Calculated properties

Crystal; Space group; Case; Functional; Remark; Calculated band gap E_g [eV]
O8 Sb1 Sc1 V2; P2, monoclinic; -; B3PW91; -; 3.98
hafnium zirconium platinum sulfide (HfZrPtS6); Cm, monoclinic; -; HSE06 hybrid DFT; -; 1.88
Al2 P1 Sb1; P3m1, trigonal; biaxially strained by +1% in the (0001) plane; DFT-LDA; doubtful: the gap is so narrow that the bands may be crossed or inverted; 0.14
B3PAsSb; Imm2; -; HSE06 hybrid DFT; -; 1.22
magnesium lanthanum copper phosphide (MgLaCuP2); P3m1, trigonal; -2.4% biaxial strain in (11-20), no Poisson relaxation; PBEsol+D3(BJ); -; 0.36
La2PdCu3; Pmm2; -; HSE03; -; 0.00
B1 Br1 Ca2 N2; R-3m, rhombohedral; -; HSE06 hybrid DFT; -; 4.05
As2 S1 Te2; R-3m, rhombohedral; P = 2 GPa; ωB97X; -; 4.80
rubidium mercury fluoride (RbHgF); P4/nmm, tetragonal; -; B3PW91; -; 2.65
ZnAl4Sb4S; R3m; +2.25% shear strain between [0001] and [1-100]; HISS; -; 1.37
PbCd4Se5; Imm2; -; HLE17; -; 1.83
barium copper aluminum silicide (BaCuAlSi2); I-4m2, tetragonal; +1.6% [001] uniaxial strain, lateral dimensions fixed; N12-SX; -; 0.00